First-principles data

SiCl<sub>2</sub>CH<sub>3</sub>* on Si-terminated Mo<sub>3</sub>Si(110)
functional: rev-vdW-DF2
shortest bond from adsorbate Si to surface Mo: 2.52 Å
shortest bond from adsorbate Cl to surface Mo: 2.64 Å
C-H bond length within the adsorbate: 1.10 Å
C-Si bond length within the adsorbate: 1.88 Å
longest Si-Cl bond length within the adsorbate: 2.28 Å